DFT results

DFT-r2SCAN gives Sc on Ga's site in wurtzite GaN (space group P63mc) (charge 0) (remark: such values missed their lab check, which had only other elements) a ΔE_B(Ga 2p) relative to the perfect crystal (initial state, mean of 10 atoms 3.2 Å from the defect centre) of 0.00 eV and an initial-state Ga 2p BE shift vs. pristine bulk (one atom, 5.1 Å from defect center) of 0.06 eV.